PET-OMAD-S (machine-learned potential) gives ordered Mg0.5Zn0.5O in R3m (under biaxial strain of +2.4% in the (0001) plane, other dimensions fixed) a ΔE vs. the undeformed cell of 12.56 meV atom⁻¹ and a ⟨σ_∥⟩ (tension positive) of 6.726 GPa.